DFT results

[MACE-MPA-0 (machine-learned potential)] tetragonal Al₈CuPtW₂ in P4/mmm, neutral platinum-on-aluminum antisite defect (Pt(Al)), vs. pure elements, 24 atoms/cell: formation energy = -0.21 eV
[PET-OMAD-S (machine-learned potential)] tetragonal Tl₂Au in I4/mcm, neutral interstitial carbon atom (Cᵢ), supercell size: 24 atoms, chemical potential limit: Tl-rich: formation energy = 3.70 eV
[DFT-r2SCAN] orthorhombic B₄NP₃ in Pmm2, neutral interstitial lithium atom (Liᵢ), vs. pure elements, 32 atoms/cell (remark: doubtful: it includes the strain energy of another functional's geometry): formation energy = 2.35 eV
[MACE-MPA-0 (machine-learned potential)] InSb₃Se₃Te₃, neutral tellurium-on-selenium antisite defect (Te(Se)) (site 2 of 3) in a sheet, vs. pure elements, 20 atoms/cell: formation energy = 0.18 eV
[DFT-PBEsol] MgPt2In3 in R3m, neutral B interstitial, 24-atom cell, from the pure elements (remark: doubtful: it includes the strain energy of another functional's geometry): formation energy = 2.06 eV
[MACE-MPA-0 (machine-learned potential)] Pt8Ge3Si5 in Pm, neutral Ge vacancy (next to 2 Ge and 6 Pt), 32-atom cell, from the pure elements: formation energy = 0.65 eV
[DFT-PBEsol] monoclinic SnPb₄Se₅ in C2/m, neutral tin-on-lead antisite defect (Sn(Pb)) (site 1 of 2), vs. pure elements, 30 atoms/cell: formation energy = 0.19 eV
[DFT-PBEsol] GaAl3N4 in P-43m, neutral Ga vacancy, 32-atom cell, from the pure elements: formation energy = 7.65 eV
[optB88-vdW] tetragonal CdCoAs in P4/nmm, neutral vacancy on the arsenic sublattice (V(As)), vs. pure elements, 24 atoms/cell (remark: doubtful: it includes the strain energy of another functional's geometry): formation energy = 0.89 eV
[r2SCAN+D4] triclinic Sb₄STe₅ in P1, neutral vacancy on the antimony sublattice (V(Sb)) (site 2 of 4), vs. pure elements, 30 atoms/cell (remark: doubtful: it includes the strain energy of another functional's geometry): formation energy = 1.27 eV
[DFT-PBE] orthorhombic InScN₂ in Pmmn, neutral vacancy on the nitrogen sublattice (V(N)) (next to 4 In and 2 Sc), vs. pure elements, 32 atoms/cell: formation energy = 2.03 eV
[DFT (LDA)] trigonal InSc₂N₃ in P-3m1, neutral interstitial lithium atom (Liᵢ), vs. pure elements, 48 atoms/cell (remark: doubtful: it includes the strain energy of another functional's geometry): formation energy = 1.67 eV
[PET-OMat-S+D3(BJ) (machine-learned potential)] trigonal Ga₃InTe₂S₂ in P3m1, neutral vacancy on the tellurium sublattice (V(Te)) (site 2 of 2), vs. pure elements, 32 atoms/cell: formation energy = 2.10 eV
[MACE-MPA-0 (machine-learned potential)] KLuS2 in R-3m, neutral K vacancy, 28-atom cell, from the pure elements: formation energy = 2.33 eV
[r2SCAN+D4] monoclinic Al₃In₂Sb₅ in Cm, neutral vacancy on the indium sublattice (V(In)) (site 1 of 2), vs. pure elements, 30 atoms/cell (remark: doubtful: it includes the strain energy of another functional's geometry): formation energy = 2.93 eV
[DFT-PBEsol] delta′-NbN in P63/mmc, neutral Nb vacancy, 36-atom cell, N-rich: formation energy = -0.39 eV